1. Sn₆Ru₄Ca (I4̄2m, No. 121): GGA-PBEsol incompressibility 123 GPa
2. AgNa₂Cl₃ (Fmmm, No. 69): MACE-MPA-0 (machine-learned potential) incompressibility 26 GPa